First-principles data

## a-InGaZnO₄ (cooling rate 270 K/ps), Ga atom (bonded to 5 O; to 4 O without the defect; 3.85 Å from the defect) at an O vacancy (charge +2; the missing O was bonded to 2 In and 2 Zn; nearest metals Zn at 1.6 Å, Zn at 1.9 Å, In at 2.5 Å, In at 2.6 Å and Ga at 3.0 Å)
r²SCAN results
remark: not checked against measurements; a learned potential made the glass; includes a lasting rearrangement of the glass; without the cell's charged background, about 0.2 eV higher per unit of positive charge; with the core hole its sign may differ
ΔEB(Ga 1s, initial state) with respect to the pristine-film Ga average: 0.03 eV
initial-state ΔBE(Ga 1s) vs. the same atom without the defect: -0.10 eV

## Ga₂O₃ (amorphous), Ga atom (bonded to 5 O; to 6 O without the defect; 2.15 Å from the defect) at an O vacancy (charge +2; the missing O was bonded to 4 Ga; nearest metals Ga at 2.1 Å, Ga at 2.2 Å, Ga at 2.3 Å, Ga at 2.4 Å and Ga at 3.3 Å)
r²SCAN results
remark: not checked against measurements; a learned potential made the glass; without the cell's charged background, about 0.2 eV higher per unit of positive charge; with the core hole its sign may differ
ΔEB(Ga 1s, initial state) with respect to the pristine-film Ga average: 0.37 eV
initial-state ΔBE(Ga 1s) vs. the same atom without the defect: 0.34 eV

## amorphous oxide of Ga and Zn in the atomic ratio 2:1, Ga atom (bonded to 4 O; 3.78 Å from the defect) at an O vacancy holding two H (charge 0; as two H on metals; the missing O was bonded to 3 Ga; nearest metals Ga at 1.9 Å, Ga at 2.0 Å, Ga at 2.4 Å, Ga at 3.3 Å and Ga at 3.4 Å)
r²SCAN results
remark: not checked against measurements; a learned potential made the glass; with the core hole its sign may differ
ΔEB(Ga 1s, initial state) with respect to the pristine-film Ga average: -0.03 eV
initial-state ΔBE(Ga 1s) vs. the same atom without the defect: -0.08 eV

## a-In–Ga–Zn–O with cation ratio In:Ga:Zn = 1:3:2, Ga atom (bonded to 4 O; 3.65 Å from the defect) at interstitial H (charge +1; as a hydroxyl; nearest metals Ga at 2.4 Å, In at 2.7 Å, In at 2.7 Å, Ga at 3.0 Å and Zn at 3.3 Å)
r²SCAN results
remark: not checked against measurements; a learned potential made the glass; without the cell's charged background, about 0.2 eV higher per unit of positive charge; with the core hole its sign may differ
ΔEB(Ga 1s, initial state) with respect to the pristine-film Ga average: -0.01 eV
initial-state ΔBE(Ga 1s) vs. the same atom without the defect: 0.35 eV

## amorphous oxide of In and Ga in the atomic ratio 1:5, Ga atom (bonded to 4 O; 3.26 Å from the defect) at an O vacancy holding one H (charge -1; as H on metal; the missing O was bonded to 1 In and 3 Ga; nearest metals Ga at 1.5 Å, Ga at 2.1 Å, Ga at 2.1 Å, In at 2.3 Å and In at 3.5 Å)
r²SCAN results
remark: not checked against measurements; a learned potential made the glass; metals trap two of the electrons, and in HSE06 such forms are almost never as stable as charge +1; without the cell's charged background, about 0.2 eV higher per unit of positive charge; with the core hole its sign may differ
ΔEB(Ga 1s, initial state) with respect to the pristine-film Ga average: -0.09 eV
initial-state ΔBE(Ga 1s) vs. the same atom without the defect: -0.14 eV

## amorphous oxide of Ga and Zn in the atomic ratio 5:1, Ga atom (bonded to 5 O; to 4 O without the defect; 2.41 Å from the defect) at interstitial H (charge -1; as a hydroxyl; nearest metals Ga at 2.3 Å, Ga at 2.4 Å, Ga at 2.4 Å, Ga at 2.9 Å and Ga at 3.0 Å)
r²SCAN results
remark: not checked against measurements; a learned potential made the glass; metals trap two of the electrons, and in HSE06 such forms are almost never as stable as charge +1; without the cell's charged background, about 0.2 eV higher per unit of positive charge; with the core hole its sign may differ
ΔEB(Ga 1s, initial state) with respect to the pristine-film Ga average: -0.29 eV
initial-state ΔBE(Ga 1s) vs. the same atom without the defect: -0.11 eV

## amorphous In-Ga-Zn oxide (In:Ga:Zn = 1:2:1), Ga atom (neighbours O at 1.84, 1.86, 1.97 and 2.06 Å; H at 1.66 Å; nearest metal In at 3.20 Å; 1.66 Å from the defect) at an O vacancy holding one H (charge -1; as H on metal; the missing O was bonded to 1 In, 2 Ga and 1 Zn; nearest metals Ga at 1.8 Å, In at 2.0 Å, In at 2.2 Å, Zn at 2.5 Å and In at 3.2 Å)
r²SCAN results
remark: not checked against measurements; a learned potential made the glass; the structure isn't a minimum in HSE06; metals trap two of the electrons, and in HSE06 such forms are almost never as stable as charge +1; without the cell's charged background, about 0.2 eV higher per unit of positive charge; with the core hole its sign may differ
ΔEB(Ga 1s, initial state) with respect to the pristine-film Ga average: -0.12 eV
initial-state ΔBE(Ga 1s) vs. the same atom without the defect: -0.24 eV